* rhombohedral Na₃LuCl₆ (space group R3̄, no. 148): PET-OMAD-S+D3(BJ) (machine-learned potential) (remark: without LO-TO splitting) highest zone-center phonon 267 cm-1
* VPbO2 (space group R-3m): DFT (PBEsol) (remark: without LO-TO splitting) highest zone-center phonon 477 cm-1
* ZnIn2GeAs4 (space group I-42m): PET-OMat-S (machine-learned potential) (remark: without LO-TO splitting) highest zone-center phonon 236 cm-1
* orthorhombic Ag₂ZnF₄ (space group Aem2, no. 39): PET-MAD-S 1.6 (machine-learned potential) (remark: without LO-TO splitting) highest zone-center phonon 522 cm-1
* tetragonal Mo₄Pt₅Pd (space group P4/mmm, no. 123): DFT (PBEsol) (remark: without LO-TO splitting) highest zone-center phonon 249 cm-1
* monoclinic C₄H₁₀N₂S₄ (space group P2₁/c, no. 14), at 6 GPa: rVV10 (remark: without LO-TO splitting) highest zone-center phonon 3279 cm-1
* monoclinic C₁₀H₂I₂O₂S₂ (space group P2₁/c, no. 14), at 1.5 GPa: CHGNet 0.3.0+D3(BJ) (machine-learned potential) (remark: doubtful: it relaxed to a cell whose proportions differ from the given one's by over 8%; without LO-TO splitting) highest zone-center phonon 3246 cm-1
* tetragonal AgNi (space group P4/mmm, no. 123): DFT (PBEsol) (remark: without LO-TO splitting) highest zone-center phonon 242 cm-1
* FeAlSi (space group C2/m): MACE-MPA-0 (machine-learned potential) (remark: without LO-TO splitting) highest zone-center phonon 351 cm-1
* tetragonal La₃Pt₂O₇ (space group I4/mmm, no. 139): MACE-MPA-0 (machine-learned potential) (remark: without LO-TO splitting) highest zone-center phonon 514 cm-1
* tetragonal Hf₂RuPdP₂ (space group P4̄m2, no. 115): DFT (PBEsol) (remark: without LO-TO splitting) highest zone-center phonon 290 cm-1
* PbCdZnSe3 (space group P3m1): PET-OMat-S (machine-learned potential) (remark: without LO-TO splitting) highest zone-center phonon 189 cm-1
* rhombohedral MnAl₂HfO₆ (space group R3, no. 146): DFT (PBEsol) (remark: not the ground state; without LO-TO splitting) highest zone-center phonon 691 cm-1
* tetragonal NbRuCo₂ (space group I4/mmm, no. 139): SevenNet-0 (machine-learned potential) (remark: doubtful: it relaxed to a cell whose proportions differ from the given one's by over 8%; without LO-TO splitting) highest zone-center phonon 204 cm-1
* tetragonal lithium uranate (space group I4/mmm, no. 139): r2SCAN meta-GGA (remark: without LO-TO splitting) highest zone-center phonon 773 cm-1
* tetragonal Ti₂MnRh₂CoAl₂ (space group P4̄m2, no. 115): PET-OMat-S (machine-learned potential) (remark: without LO-TO splitting) highest zone-center phonon 375 cm-1
* Pd2Au3In2 (space group C2/m): MACE-MPA-0 (machine-learned potential) (remark: without LO-TO splitting) highest zone-center phonon 145 cm-1
* C4H5N3O2 (space group P1): r²SCAN+D3(BJ) (remark: without LO-TO splitting) highest zone-center phonon 3240 cm-1
* cubic MgZrRhIn (space group F4̄3m, no. 216): DFT-LDA (remark: without LO-TO splitting) highest zone-center phonon 304 cm-1
* orthorhombic Sr₃Si₂SnGe (space group Imm2, no. 44): PET-OMat-S (machine-learned potential) (remark: without LO-TO splitting) highest zone-center phonon 367 cm-1
* orthorhombic TaWRhNi₅ (space group Amm2, no. 38): MACE-MPA-0 (machine-learned potential) (remark: without LO-TO splitting) highest zone-center phonon 234 cm-1
* Mn2B2Sn (space group Cmmm): PET-OMat-S (machine-learned potential) (remark: without LO-TO splitting) highest zone-center phonon 903 cm-1
* MgPbSSe (space group R3m): DFT (PBEsol) (remark: without LO-TO splitting) highest zone-center phonon 232 cm-1
* cubic AgBSi₄N₄ (space group P4̄3m, no. 215): BLYP (remark: without LO-TO splitting) highest zone-center phonon 1190 cm-1
* trigonal In₂Al₆As₇P (space group P3m1, no. 156): PET-OMat-S (machine-learned potential) (remark: without LO-TO splitting) highest zone-center phonon 418 cm-1
* tetragonal FeCoPd₆ (space group P4/mmm, no. 123): rVV10 (remark: without LO-TO splitting) highest zone-center phonon 215 cm-1
* Nb2IrGe2 (space group P4/mbm): MACE-MPA-0 (machine-learned potential) (remark: without LO-TO splitting) highest zone-center phonon 243 cm-1
* Ru2RhNi2Pt5 (space group R-3m): SevenNet-l3i5 (machine-learned potential) (remark: without LO-TO splitting) highest zone-center phonon 217 cm-1
* tetragonal BaAgAsS₄ (space group I4̄, no. 82): SevenNet-0 (machine-learned potential) (remark: without LO-TO splitting) highest zone-center phonon 373 cm-1
* trigonal ScSnIO₆ (space group P312, no. 149): DFT (PBEsol) (remark: without LO-TO splitting) highest zone-center phonon 628 cm-1
* Pb3Zn5S6Se2 (space group P3m1): PET-MAD-S 1.6 (machine-learned potential) (remark: without LO-TO splitting) highest zone-center phonon 316 cm-1
* PtNiAl2 (space group I-4m2): DFT-LDA (remark: without LO-TO splitting) highest zone-center phonon 392 cm-1